Computed values

Task: estimate the PBEsol+DMFT result for a (001)-oriented surface of MnScGe (#139) (film 6.7 angstroms in thickness).
Answer: maximum long-time d-shell magnetic moment in the paramagnetic phase 1.805 μB, maximum short-time (τ = 0) d-shell moment 2.562 μB and quasiparticle mass enhancement 3.688

Task: estimate the PBEsol+DMFT result for Pt3Fe2V (#123).
Answer: maximum long-time d-shell magnetic moment in the paramagnetic phase 2.495 μB and maximum short-time (τ = 0) d-shell moment 2.753 μB

Task: estimate the PBEsol+DMFT result for gallium on the arsenic site (Ga_{As}) in Fe2SrPAs (#107) (1 out of 5).
Answer: maximum long-time d-shell magnetic moment in the paramagnetic phase 0.339 μB and maximum short-time (τ = 0) d-shell moment 1.751 μB

Task: estimate the PBEsol+DMFT result for a (001)-oriented surface of FeNi (#141) (film 12.4 angstroms in thickness).
Answer: maximum long-time d-shell magnetic moment in the paramagnetic phase 2.773 μB and maximum short-time (τ = 0) d-shell moment 2.904 μB